First-principles data

At the PBE+D3(BJ) level, vanadium at the Mo position in TaMoSe4 (P-6m2, no. 187) (-0.75% (0001) epitaxial strain, dopant fraction 1/4) shows a substitution energy E_sub of 0.16 eV.
According to GGA-PBE, P at the As position (PAs) in TaAs (I41md, no. 109) (1/18 substitution) has a substitution energy E_sub of -0.75 eV.
According to r²SCAN, Si substituting for P in cristobalite-type BPO4 (I-4) (1 in 5) has a substitution energy E_sub of 1.57 eV.
At the PET-OMAD-S (machine-learned potential) level, Sn at the Al position (SnAl) in PtCuAl4 (I422, no. 97) (1/16 substitution) shows a substitution energy E_sub of 0.50 eV.
According to LDA, Sb substituting for Te (site 4 of 6) in WMo3Se2Te6 (P3m1) (1 in 18) (remark: doubtful: it includes the strain energy of another functional's geometry) has a substitution energy E_sub of 1.12 eV.
At the PET-OMAD-S (machine-learned potential) level, P at the C position (PC) in Zr4Al2CS (P-3m1, no. 164) (1/4 substitution) shows a substitution energy E_sub of -0.36 eV.
At the GGA-PBE level, Al at the vanadium position (Al_V) in VN (P63/mmc, no. 194) (1/18 substitution) shows a substitution energy E_sub of 1.20 eV.
At the GGA-PBEsol level, Cu at the Pt position (CuPt) in tetragonal PtO (1/16 substitution) (remark: doubtful: it includes the strain energy of another functional's geometry) shows a substitution energy E_sub of -1.41 eV.
According to r2SCAN+SOC, Zn substituting for Al (site 3 of 5) in NiCuAl5 (R3m) (1 in 20) (remark: doubtful: it includes the strain energy of another functional's geometry) has a substitution energy E_sub of 0.16 eV.
At the r²SCAN level, Sb at the Ge position (SbGe) in Sn2CGe (P-4m2, no. 115) (1/8 substitution) shows a substitution energy E_sub of 0.54 eV.
At the LDA level, Ga at the Si position (GaSi) (site 1 of 3) in moissanite-6H (SiC) (1/24 substitution) (remark: doubtful: it includes the strain energy of another functional's geometry) shows a substitution energy E_sub of 2.72 eV.
According to MACE-MPA-0 (machine-learned potential), Zn at the Al position (ZnAl) (site 3 of 4) in Al4TeSeS2 (P3m1, no. 156) (1/16 substitution) (remark: doubtful: it includes the strain energy of another functional's geometry) has a substitution energy E_sub of 0.55 eV.